{"formula": "monoclinic HfO2", "sg": "P21/c", "case": "point defect B_i, charge +2, spin 1/2, about C1 symmetry, nucleus: O with 1 B at 1.44 Å and 3 Hf at 2.15 to 2.26 Å, 1.44 Å from the atom with the most spin", "xc": "hybrid DFT (HSE06)", "remark": "this charge is never the stable one", "p-projected spin magnetization within the atom's PAW sphere [electrons]": 0.043}
{"formula": "alpha-quartz O2Si", "case": "v_Si-Zr_Si associate, charge -1, spin 1/2, about C1 symmetry, nucleus: O with 2 Si at 1.61 to 1.62 Å, 2.72 Å from the atom with the most spin", "xc": "hybrid DFT (HSE06)", "p-projected spin magnetization within the atom's PAW sphere [electrons]": 0.007}